Q: What does DFT-PBEsol give for wurtzite AlSb [P6_3mc] (-0.75% biaxial strain in the (0001) plane)?
A: The ΔE vs. the undeformed cell is 1.262 meV/atom and the avg. in-plane stress (+ = tension) is -0.923 GPa.

Task: estimate the DFT-r2SCAN result for intermetallic HfAgGa [P-6m2] (on the lattice of HfPdGa) (remark: without LO-TO splitting).
Answer: maximum zone-center phonon frequency (no LO-TO splitting) 239 cm^-1

Q: What does DFT-HSE06 give for Be5MgS2Te4 [P3m1] (+1.5% uniaxial strain along [0001]) (remark: without LO-TO splitting)?
A: The maximum zone-center phonon frequency (no LO-TO splitting) is 604 cm^-1.

Task: estimate the r2SCAN+D3(BJ) result for Hf2SSe2Te [P3m1] (+1.5% uniaxial strain along [11-20]) (remark: without LO-TO splitting).
Answer: maximum zone-center phonon frequency (no LO-TO splitting) 292 cm^-1